DFT results

[scalar-relativistic LDA] an isolated pair of neutral He and Ne atoms, lowest electronic state found, relative to the separate atoms (remark: the same calculation in r2SCAN missed its lab check on noble gases' repulsion below 80 eV): interaction energy (1.2 Å apart) = 4.062 eV, interaction energy (1.3 Å apart) = 2.590 eV, interaction energy (1.4 Å apart) = 1.629 eV, interaction energy (1.5 Å apart) = 1.009 eV, interaction energy (1.6 Å apart) = 0.612 eV, interaction energy (1.8 Å apart) = 0.204 eV
[scalar-relativistic Hartree-Fock] two-atom system of uncharged Cl and Pd in free space, lowest-energy state found, with respect to the isolated atoms (remark: not checked against measurements): interaction energy (1.2 Å apart) = 43.71 eV, interaction energy (1.3 Å apart) = 28.22 eV, interaction energy (1.4 Å apart) = 17.97 eV, interaction energy (1.5 Å apart) = 11.09 eV, interaction energy (1.6 Å apart) = 6.396 eV, interaction energy (1.8 Å apart) = 0.934 eV
[scalar-relativistic Hartree-Fock] two-atom system of uncharged Be and Hg in free space, lowest-energy state found, with respect to the isolated atoms (remark: not checked against measurements): interaction energy (0.15 Å apart) = 9238.1 eV, interaction energy (0.2 Å apart) = 5120.1 eV, interaction energy (0.25 Å apart) = 3160.8 eV, interaction energy (0.3 Å apart) = 2089.1 eV, interaction energy (0.35 Å apart) = 1429.8 eV, interaction energy (0.4 Å apart) = 1003.5 eV
[scalar-relativistic r²SCAN] an isolated pair of neutral Al and Os atoms, lowest electronic state found, relative to the separate atoms (remark: not checked against measurements; lacks spin-orbit coupling, which matters here): interaction energy (1.5 Å apart) = 10.53 eV, interaction energy (1.6 Å apart) = 5.769 eV, interaction energy (1.8 Å apart) = 0.111 eV, interaction energy (2 Å apart) = -2.160 eV, interaction energy (2.2 Å apart) = -3.002 eV
[scalar-relativistic Hartree-Fock] two-atom system of uncharged F and La in free space, lowest-energy state found, with respect to the isolated atoms (remark: not checked against measurements): interaction energy (0.6 Å apart) = 558.2 eV, interaction energy (0.7 Å apart) = 343.1 eV, interaction energy (0.8 Å apart) = 206.5 eV, interaction energy (0.9 Å apart) = 121.7 eV, interaction energy (1 Å apart) = 71.16 eV, interaction energy (1.1 Å apart) = 41.41 eV
[scalar-relativistic r²SCAN] two-atom system of uncharged Fe and W in free space, lowest-energy state found, with respect to the isolated atoms (remark: not checked against measurements; lacks spin-orbit coupling, which matters here): interaction energy (1.6 Å apart) = 1.490 eV, interaction energy (1.8 Å apart) = -1.124 eV, interaction energy (2 Å apart) = -1.814 eV
[scalar-relativistic r²SCAN] an isolated pair of neutral Cu and Sb atoms, lowest electronic state found, relative to the separate atoms (remark: not checked against measurements): interaction energy (0.3 Å apart) = 9119.6 eV, interaction energy (0.35 Å apart) = 6121.2 eV, interaction energy (0.4 Å apart) = 4291.9 eV, interaction energy (0.45 Å apart) = 3069.1 eV, interaction energy (0.5 Å apart) = 2183.7 eV, interaction energy (0.6 Å apart) = 1171.0 eV
[scalar-relativistic Hartree-Fock] two-atom system of uncharged O and Sr in free space, lowest-energy state found, with respect to the isolated atoms (remark: not checked against measurements): interaction energy (1.6 Å apart) = 1.062 eV